| Formula | System | Functional | Remark | ¹⁷O quadrupole coupling C_Q (eQV_zz/h) [MHz] | Electric-field-gradient (EFG) asymmetry η |
|---|---|---|---|---|---|
| a-InGaZnO4 at a low density of 4.75 g/cm³ | O atom (of a hydroxyl; neighbours In at 2.20 Å (which has 4 O), In at 2.25 Å (5 O), In at 2.34 Å (6 O); H at 0.972 Å; 0.97 Å from the defect) at interstitial H (charge +1; as a hydroxyl; nearest metals In at 2.5 Å, In at 2.6 Å, In at 2.7 Å, Zn at 2.9 Å and Ga at 3.2 Å) | r2SCAN meta-GGA | such values missed their lab check; a learned potential made the glass | -6.22 | 0.51 |